First-principles data

According to r2SCAN, interstitial C at the Σ75 (3 -4 0)/(2 -11 10) 52.2° asymmetric grain boundary in CsCl-type NiAl (site ranked 77 of 108 from the most stable by a learned potential, 0.81 solute atoms per nm²) (remark: not checked against measurements; may depend on the cell's size) has a segregation energy E_seg referenced to the lowest-energy site in bulk NiAl (negative = favorable) of -0.39 eV.